First-principles data

| Formula | Symmetry | Functional | Shear elastic modulus [GPa] | Tensile modulus [GPa] | Poisson's ratio (μ) | ρ [g/cm3] | Modulus of hydrostatic compression [GPa] | Universal anisotropy | measured |
|---|---|---|---|---|---|---|---|---|---|
| V3AsTe3 | P6_3/m | r²SCAN | 38.0 | 88.1 | 0.16 | 5.96 | 42.6 | 0.15 | - |
| Y3Zr4 | P63/m | r²SCAN | 27.8 | 72.8 | 0.31 | 5.55 | 64.4 | 0.08 | - |
| Ga2Ag4Y3 | C2/m | r²SCAN | 34.2 | 89.5 | 0.31 | 7.20 | 73.7 | 0.27 | - |
| C13H14O5 | P21 | r2SCAN+rVV10 | 6.8 | 17.7 | 0.30 | 1.54 | 14.0 | 2.0 | - |
| Pt2MgLaSi2 | P-3m1 | r²SCAN | 51.6 | 136 | 0.32 | 9.00 | 122 | 0.48 | - |
| CrY2O6 | I-42m | r²SCAN | 26.0 | 73.1 | 0.41 | 4.45 | 133 | 5.8 | - |
| Al2GdSi2 | P-3m1 | r²SCAN | 44.4 | 113 | 0.27 | 4.38 | 81.4 | 0.66 | - |
| Ga3VTi2 | Immm | r²SCAN | 64.9 | 165 | 0.27 | 6.28 | 120 | 1.8 | - |
| Sc3HfIr2 | Pmc21 | r²SCAN | 25.0 | 69.6 | 0.39 | 9.75 | 105 | 1.4 | - |
| TbMn4Al8 | I4/mmm | r²SCAN | 82.8 | 193 | 0.17 | 4.90 | 96.0 | 0.11 | - |
| Ga2Zn3Ba3 | Cmcm | r²SCAN | 11.5 | 30.3 | 0.32 | 5.34 | 27.5 | 2.2 | - |
| Zr4C3O | Cmmm | r²SCAN | 164 | 396 | 0.21 | 6.75 | 227 | 0.03 | - |
| ScCo2Sb | Fm-3m | r²SCAN | 80.2 | 204 | 0.27 | 8.00 | 147 | 0.25 | - |
| AlMoFe2 | Fm-3m | r²SCAN | 93.5 | 234 | 0.25 | 7.51 | 158 | 0.72 | - |
| Ag8Ca3 | Im-3m | r²SCAN | 20.3 | 54.4 | 0.34 | 6.69 | 56.1 | 0.34 | - |
| Zn3AuPdNiZr3 | P-6 | r²SCAN | 50.1 | 134 | 0.34 | 9.06 | 139 | 0.62 | - |
| PtY4S3 | Cmmm | r²SCAN | 46.4 | 118 | 0.27 | 6.05 | 84.5 | 0.67 | - |
| PtIrSr6 | Amm2 | r2SCAN+rVV10 | 13.0 | 32.9 | 0.26 | 5.18 | 22.0 | 0.45 | - |
| Sn2Sc2La2O | I4/mmm | r²SCAN | 45.0 | 113 | 0.25 | 6.03 | 74.9 | 0.63 | - |
| Al2MnY | Cmcm | r²SCAN | 57.8 | 139 | 0.21 | 4.24 | 78.6 | 0.62 | - |
| GaHfRh2 | I4/mmm | r²SCAN | 84.3 | 223 | 0.32 | 12.3 | 206 | 0.63 | - |
| IrZrSr2O6 | Fm-3m | r²SCAN | 84.2 | 219 | 0.30 | 7.00 | 185 | 0.75 | - |
| Mg4LaSr3 | P4/mmm | r²SCAN | 14.1 | 35.1 | 0.24 | 2.91 | 22.8 | 2.0 | - |
| ZnIn2TeS3 | P2/m | r2SCAN+rVV10 | 18.1 | 46.6 | 0.29 | 4.85 | 33.5 | 2.4 | - |
| InY4S2 | Cmcm | r2SCAN+rVV10 | 41.0 | 105 | 0.28 | 5.10 | 78.0 | 0.74 | - |
| BiInPt2Hf2 | I-42d | r²SCAN | 60.8 | 159 | 0.31 | 13.5 | 139 | 0.07 | - |
| FeAsO4 (iron(III) arsenate) | P-1 | r2SCAN+U | 28.6 | 68.0 | 0.19 | 3.92 | 23.1 | 4.1 | FeAsO4 (monoclinic, P21/c): density 4.32 g/cm³ (single crystal, specific gravity) |
| W2Y5O12 | C2/m | r2SCAN+U | 78.9 | 206 | 0.30 | 6.63 | 173 | 0.34 | - |
| Cs2PdH4 | P42/mnm | r2SCAN+rVV10 | 4.9 | 13.1 | 0.34 | 3.80 | 13.7 | 0.35 | - |
| La2SeS2 | P-3m1 | r2SCAN+rVV10 | 24.1 | 64.1 | 0.33 | 5.03 | 60.4 | 1.3 | - |
| Au2AgV | P4/mmm | r²SCAN | 43.2 | 117 | 0.35 | 13.7 | 130 | 0.49 | - |
| Au2LaGe2 | I4/mmm | r²SCAN | 37.6 | 100 | 0.33 | 10.7 | 99.4 | 0.50 | - |